DFT results

CoIr2Ga3 (P4/mmm, tetragonal) was studied in r2SCAN meta-GGA, where its size of the spin moment per cobalt atom with spin-orbit interaction included equals 1.06 μ_B.

ScMg4 (I4/m, tetragonal) was studied in r2SCAN meta-GGA, where its ħω_p equals 4.58 eV, its Fermi velocity vF (rms) equals 5.42 ×10⁵ m/s, its interconnect figure of merit ρλ equals 13.7 ×10⁻¹⁶ Ω m², its lowest plasma frequency ωp equals 4.54 eV, its maximum Drude plasma frequency equals 4.65 eV and its electrical resistivity times electron mean free path (ρ·λ) for transport along the best axis equals 13.7 ×10⁻¹⁶ Ω m².

Within r2SCAN meta-GGA, V2Ag3Sb4 (P63/mmc) is found to have a principal EFG component Vzz at the Ag site of 6.34 ×10²¹ V/m² and an Ag quadrupolar asymmetry parameter ηQ of 0.77.

Ti2Fe2Rh2InAl (P-4m2, tetragonal) was studied in r2SCAN meta-GGA, where its imaginary part of the interband dielectric function at 3 eV equals 19 and its imaginary part of the interband dielectric function at 5 eV equals 9.4.

Within r²SCAN+rVV10, AgGa2AsSe2 (I-4m2, tetragonal) is found to have a band gap pressure coefficient of 53.0 meV/GPa, a calculated band gap volume deformation potential of -3.43 eV, a calculated V(∂Eg^dir/∂V) of -3.43 eV and an incompressibility K of 64.6 GPa.

Within r2SCAN meta-GGA, Sc3RhPtGa3Ge (P-6, hexagonal) is found to have a calculated band gap with SOC of 0.00 eV.

Within r2SCAN meta-GGA, Sc2Ir5AlSi2 (P4/mbm) is found to have an average QTAIM charge of Sc of 1.72 e, an average QTAIM charge of Ir of -1.64 e, an average QTAIM charge of Al of 2.03 e and an average QTAIM charge of Si of 1.37 e.

Within r2SCAN meta-GGA, La3Ni4Al2 (C2/m, monoclinic) is found to have a colour parameter L* of 79, a redness (a*) of 1, a colour coordinate b* of 1 and a chroma in the CIE L*a*b* colour space of 2.

RbSmCdCl6 (P-31c, trigonal) was studied in r²SCAN+rVV10 shifted to the HSE06 gap (remark: 4f levels left out), where its energy at which direct absorption first reaches 1 per micrometre equals 5.73 eV, its calculated optical absorption onset relative to Eg equals 0.06 eV, its energy at which direct absorption first reaches 10 per micrometre equals 6.12 eV, its optical absorption coefficient for vertical transitions at a wavelength of 589 nm equals 0.00 per μm and its limiting efficiency of a 0.5-micrometre-thick solar cell based on the direct absorption spectrum equals 0.0 %.

KScNpCl6 (C2/c, monoclinic) was studied in r²SCAN+U, where its calculated band gap equals 0.7 eV.

CsAg3SeS (P3m1) was studied in r²SCAN+rVV10 shifted to the HSE06 gap, where its energy at which direct absorption first reaches 1 per micrometre equals 3.15 eV, its calculated optical absorption onset relative to Eg equals 0.42 eV, its energy at which direct absorption first reaches 10 per micrometre equals 3.44 eV, its optical absorption coefficient for vertical transitions at a wavelength of 589 nm equals 0.00 per μm and its limiting efficiency of a 0.5-micrometre-thick solar cell based on the direct absorption spectrum equals 2.6 %.

Within r2SCAN meta-GGA, Hf2Pt9Bi (P4/mmm, tetragonal) is found to have an average volume of hafnium atoms by Bader partitioning of 11.3 Å3, an average volume of platinum atoms by Bader partitioning of 17.8 Å3 and an average volume of bismuth atoms by Bader partitioning of 17.3 Å3.